First-principles data

r²SCAN run on MgGeS3 [Pnma] finished: computed bandgap = 0.60 eV
rVV10 run on RePt2SSe5 [P3m1] finished: average volume per atom = 21.4 Å³/atom
LDA run on Ir5Au [Cmmm], +2% equibiaxial strain in (100) finished: average DOS within approximately ±0.2 eV of the Fermi level = 1.366 states/eV per atom
rev-vdW-DF2 run on Li3AuI4 [Amm2] finished: computed direct band gap = 1.560 eV